Task: estimate the DFT-PBEsol result for a neutral As-on-In antisite defect (site 6 of 6) in ordered InP0.5As0.5 in Pm (24-atom cell).
Answer: calculated gap between filled and empty levels 0.000 eV

Q: What does DFT-PBEsol give for a (0001) film of Ru2Ir (about 13 Å thick ({111} on the underlying cubic axes), with Fe for the outermost Ru)?
A: The net moment is 0.92 μB/atom.

Task: estimate the DFT-PBEsol result for ZrNb5CN5 in P3m1.
Answer: lattice constant a 3.004 Å and lattice constant c 16.47 Å

Task: estimate the DFT-PBE result for Co2Al3 in C2/m.
Answer: density of states within about 0.4 eV of the Fermi level 0.537 states/eV per atom

Q: What does DFT-PBE give for a Sb substitutional on S in GeS (germanium monosulfide) in R3m (under -3% of biaxial strain in the (0001) plane, 25% Sb)?
A: The lattice constant a is 3.684 Å, the mean distance from the doped site to its 3 nearest neighbours is 2.743 Å and the change in volume per atom is 12.23 %.

Q: What does WC give for ordered NiGe0.5Si0.5 in P21/m (remark: doubtful: it includes the strain energy of another functional's geometry)?
A: The energy of formation is -0.42 eV/atom.

Q: What does HSE06+D3(BJ) give for a sheet of SnGeSb4Te8 in Cm (1 layer) (remark: doubtful)?
A: The ionization energy is 5.14 eV.

Q: What does DFT-PBE give for a film, in (10-10) orientation, of NbN (niobium nitride) (about 8 Å thick)?
A: The lattice constant a is 2.982 Å, the lattice constant b is 5.567 Å, the mean distance to the nearest neighbour is 2.156 Å and the height between the outermost atoms is 6.455 Å.